## LiH5TeO6 (P2_1)
r²SCAN+rVV10 results
heat of formation: -1.24 eV per atom

## PdBi (P213)
DFT-PBE results
heat of formation: -0.19 eV per atom

## MnBO3 (C2/c)
DFT-PBE results
heat of formation: -1.98 eV per atom

## HfOs2Si (Fm-3m)
DFT-r2SCAN results
heat of formation: -0.52 eV per atom

## alpha-UO3 (P-3m1)
DFT-r2SCAN results
heat of formation: -3.17 eV per atom
measured: UO3 (orthorhombic): formation enthalpy = -1263.6 kJ/mol

## YSrRbF6 (P-6)
DFT-HSE06 results
heat of formation: -3.89 eV per atom

## CaC2 (Pa-3)
DFT-r2SCAN results
heat of formation: -0.08 eV per atom
measured: CaC2 (tetragonal, I4/mmm): formation enthalpy = -14.1 kcal/mol

## Mo2BaK2O8 (R-3m)
DFT-r2SCAN results
heat of formation: -2.51 eV per atom

## FeMgGe (Pnma)
DFT-r2SCAN results
heat of formation: -0.10 eV per atom

## tarbuttite (Zn2PO5H)
r²SCAN+rVV10 results
heat of formation: -1.96 eV per atom

## Ta2ScGdB6 (Pmc2_1)
DFT-r2SCAN results
heat of formation: -0.71 eV per atom

## Li2RbSbS4 (I-42m)
DFT-r2SCAN results
heat of formation: -1.01 eV per atom

## LuCs3Cl6 (P2_1/c)
DFT-PBE results
heat of formation: -2.19 eV per atom

## ClO2F (P1)
r²SCAN+rVV10 results
heat of formation: -0.30 eV per atom

## MnLi4O3 (R-3m)
DFT-r2SCAN results
heat of formation: -1.95 eV per atom

## SiClF3 (P2_1/c)
r²SCAN+rVV10 results
heat of formation: -2.92 eV per atom

## Re2Se3S (P-1)
r²SCAN+rVV10 results
heat of formation: -0.51 eV per atom

## Cs6In2Pb3Sn4 (P1)
DFT-r2SCAN results
heat of formation: -0.34 eV per atom

## CrAsO3 (R-3)
r²SCAN+U results
heat of formation: -1.87 eV per atom

## FeMoP (P-62m), no spin
DFT-r2SCAN results
heat of formation: -0.40 eV per atom

## La2LuTiO6 (P21/c)
DFT-r2SCAN results
heat of formation: -3.62 eV per atom

## α-V2O5
r²SCAN+rVV10 results
heat of formation: -2.49 eV per atom
measured: formation enthalpy = -1551 kJ/mol (orthorhombic, 298 K)

## RuKO3 (R-3)
DFT-r2SCAN results
heat of formation: -1.40 eV per atom

## Tl5RbS3 (Cm)
r²SCAN+rVV10 results
heat of formation: -0.56 eV per atom

## Gd2RbF7 (Fd-3m)
DFT-PBE results
heat of formation: -3.79 eV per atom

## Ni2NaP2 (I4/mmm)
r²SCAN+rVV10 results
heat of formation: -0.58 eV per atom

## HfVGe (P4/nmm)
DFT-r2SCAN results
heat of formation: -0.69 eV per atom

## SrI2 (Pnma)
DFT-r2SCAN results
heat of formation: -1.92 eV per atom
measured: SrI2 (Pbca): formation enthalpy = -135.5 kcal/mol (298 K)

## Cu2RbCl3 (Cmcm)
r²SCAN+rVV10 results
heat of formation: -1.18 eV per atom

## SbCNCl6 (Cmc2_1)
r²SCAN+D4 results
heat of formation: -0.51 eV per atom

## RaBr2 (Pnma)
DFT-PBE results
heat of formation: -2.19 eV per atom

## AuTeI (P2_1/c)
r²SCAN+D4 results
heat of formation: -0.14 eV per atom